r2SCAN meta-GGA run on Hf₃Ir₂CuAl₃ in P-62m, (10-10) face, thickness t = 6.2 Å finished: mean distance to the nearest neighbour = 2.596 Å, distance between the film's outermost nuclei = 4.673 Å, shortest distance between two atoms = 2.494 Å
HSE06 hybrid DFT run on In₃Al₂As₄Sb in Imm2, (010) face, thickness t = 8.5 Å finished: electron affinity = 3.81 eV
HSE06 hybrid DFT run on Al₁₁RhO₁₈ in P1, middle dopant pair finished: shortest distance between the two Rh atoms = 3.851 Å
r2SCAN meta-GGA run on LaRhSn₂ in Cmcm finished: lattice constant a = 4.581 Å, lattice constant b = 18.82 Å, lattice constant c = 4.623 Å, density = 7.987 g/cm³, mean distance to the nearest neighbour = 2.801 Å, shortest distance between two atoms = 2.547 Å